First-principles data

With r2SCAN+DMFT at 600 K with U = 8 eV, paramagnetic, we obtain for tetragonal Cr2GeO6 (#136) (u: 8.0, double counting: following, kelvin: 600) a DMFT gap in the paramagnetic phase of 0.0 eV, a maximum single-axis long-lived local moment of the paramagnetic phase from DMFT of 1.97 μ_B and a largest instantaneous local magnetic moment along one axis from DMFT of 2.32 μ_B.